Computed values

Crystal  Case  Theory  Remark  Result
reduced-density amorphous InGaZnO4 (ρ = 4.75 g cm⁻³)  O atom (bonded to 1 In, 1 Ga and 1 Zn; 3.69 Å from the defect) at an O vacancy holding one H (charge +1; as H on metal; the missing O was bonded to 3 In; nearest metals In at 2.0 Å, In at 2.2 Å, In at 2.3 Å, Ga at 3.2 Å and Zn at 3.6 Å)  HSE06 on r²SCAN geometries  such values missed their lab check; a learned potential made the glass  ¹⁷O QCC (C_Q) 3.94 MHz
a-InGaZnO (In:Ga:Zn = 3:1:2)  O atom (bonded to 2 In and 2 Zn at 1.96 to 2.18 Å), sample 4, generated by quenching, no defect introduced  HSE06 on r²SCAN geometries  such values missed their lab check; a learned potential made the glass  ¹⁷O QCC (C_Q) 1.91 MHz
amorphous ternary oxide containing indium and zinc in a mole ratio of 1 to 3  O atom (bonded to 2 In and 2 Zn; 3.57 Å from the defect) at interstitial H (charge +1; as a hydroxyl; nearest metals Zn at 2.5 Å, In at 2.6 Å, Zn at 2.6 Å, Zn at 2.6 Å and Zn at 2.6 Å)  HSE06 on r²SCAN geometries  such values missed their lab check; a learned potential made the glass; the sign means little, as η is near 1  ¹⁷O QCC (C_Q) 1.63 MHz
amorphous ternary oxide containing indium and zinc in a mole ratio of 1 to 1  O atom (bonded to 1 In and 3 Zn at 1.91 to 2.25 Å), sample 2, generated by quenching, no defect introduced  r²SCAN with semicore states  such values missed their lab check; a learned potential made the glass; the sign means little, as η is near 1  ¹⁷O QCC (C_Q) -1.13 MHz
a-InGaZnO (In:Ga:Zn = 5:1:3)  O atom (bonded to 3 In at 2.08 to 2.14 Å), sample 4, generated by quenching, no defect introduced  r²SCAN with semicore states  such values missed their lab check; a learned potential made the glass; the sign means little, as η is near 1  ¹⁷O QCC (C_Q) -4.98 MHz
a-InGaZnO (In:Ga:Zn = 10:1:1)  O atom (bonded to 3 In and 1 Zn at 1.97 to 2.36 Å), sample 4, generated by quenching, no defect introduced  DFT-r2SCAN  such values missed their lab check; a learned potential made the glass; the sign means little, as η is near 1  ¹⁷O QCC (C_Q) -1.35 MHz; EFG tensor asymmetry 0.91
a-InGaZnO (In:Ga:Zn = 1:1:2)  O atom (bonded to 2 In and 2 Zn; 2.92 Å from the defect) at an O vacancy holding two H (charge +2; as one H on metal and a hydroxyl; the missing O was bonded to 1 In and 3 Zn; nearest metals Zn at 2.0 Å, Zn at 2.0 Å, In at 2.1 Å, Zn at 2.4 Å and Zn at 3.6 Å)  DFT-r2SCAN  such values missed their lab check; a learned potential made the glass  ¹⁷O QCC (C_Q) -3.33 MHz; EFG tensor asymmetry 0.69
a-InGaZnO (In:Ga:Zn = 1:3:6)  O atom (bonded to 1 In, 1 Ga and 1 Zn; 2.25 Å from the defect) at an O vacancy holding two H (charge +2; as one H on metal and a hydroxyl; the missing O was bonded to 1 Ga and 3 Zn; nearest metals Ga at 1.8 Å, Zn at 2.1 Å, Zn at 2.3 Å, Zn at 2.8 Å and Zn at 3.3 Å)  LAK on r²SCAN geometries  such values missed their lab check; a learned potential made the glass; the structure isn't a minimum in HSE06  ¹⁷O QCC (C_Q) 3.51 MHz
amorphous ternary oxide containing indium and gallium in a mole ratio of 1 to 5  O atom (neighbours Ga at 1.82 Å (which has 4 O), Ga at 1.93 Å (6 O), Ga at 1.98 Å (4 O); 2.76 Å from the defect) at interstitial H (charge -1; as H on metal; nearest metals Ga at 1.7 Å, In at 2.0 Å, Ga at 3.1 Å, Ga at 3.2 Å and Ga at 3.2 Å)  LAK on r²SCAN geometries  such values missed their lab check; a learned potential made the glass; usually not the lowest form at this charge; includes a lasting rearrangement of the glass  ¹⁷O QCC (C_Q) 4.53 MHz; EFG tensor asymmetry 0.29
amorphous Ga2O3  O atom (bonded to 3 Ga at 1.82 to 1.87 Å), defect-free, quenched sample 1  DFT-r2SCAN  such values missed their lab check; a learned potential made the glass  ¹⁷O QCC (C_Q) 4.92 MHz; EFG tensor asymmetry 0.13
a-InGaZnO (In:Ga:Zn = 2:2:1)  O atom (bonded to 2 In and 1 Ga at 1.84 to 2.13 Å), sample 3, generated by quenching, no defect introduced  r²SCAN with semicore states  such values missed their lab check; a learned potential made the glass  ¹⁷O QCC (C_Q) 3.76 MHz
a-InGaZnO (In:Ga:Zn = 2:1:1)  O atom (bonded to 4 In; 3.00 Å from the defect) at an O vacancy holding one H (charge +1; as H on metal; the missing O was bonded to 3 In and 1 Zn; nearest metals In at 1.9 Å, In at 2.5 Å, Zn at 2.6 Å, In at 2.7 Å and In at 3.3 Å)  HSE06 on r²SCAN geometries  such values missed their lab check; a learned potential made the glass; includes a lasting rearrangement of the glass  ¹⁷O QCC (C_Q) -2.83 MHz